First-principles data

gaseous WCl5(NEt2)⁺, doublet, cation of: pentachloro(diethylamido)tungsten; ωB97X-D3(BJ) (remark: the ion is at best metastable); largest Cl-W-N angle 180 degrees